DFT results

- lithium permanganate (P21/c), no spin: r²SCAN+rVV10 volumetric mass density 3.00 g/cm³, cohesive energy of the solid 4.27 eV/atom
- Cu8Ag (I4/mmm): r2SCAN meta-GGA volumetric mass density 9.38 g/cm³, formation energy ΔEcp relative to the most competing phases 45 meV per atom, cohesive energy of the solid 3.74 eV/atom, electronic DOS g(EF) 0.29 per eV per atom
- CuBS2 (I-42d): r2SCAN meta-GGA volumetric mass density 4.09 g/cm³, formation energy ΔEcp relative to the most competing phases -16 meV per atom, cohesive energy of the solid 4.44 eV/atom
- CdSnGeAsP (P1): r2SCAN meta-GGA volumetric mass density 5.63 g/cm³, formation energy ΔEcp relative to the most competing phases 99 meV per atom, cohesive energy of the solid 2.95 eV/atom, electronic DOS g(EF) 0.04 per eV per atom